Simulation summary

Q: What does r2SCAN give for Ta_Zr–Ge_Zr in monoclinic ZrO2 (P21/c) (charge -1, atom: Ta with 7 O at 1.96 to 2.27 Å, part of the defect)?
A: The net Bader charge on Ta in the ground state is 2.94 e.

Task: estimate the r2SCAN result for vacancy-mediated tantalum diffusion in Ru2Al3 (I4/mmm) (substituting for Al, as a complex with a vacant Al site).
Answer: net atomic charge of Ta from Bader analysis, lowest-energy state 1.35 e, local magnetic moment on Ta in the most stable configuration 0 μ_B, relaxation volume Ω_rel of the lowest-energy state -1.5 Å³, shortest Ta–Ru interatomic distance in the most stable configuration 2.61 Å and shortest Ta–Al interatomic distance in the most stable configuration 2.91 Å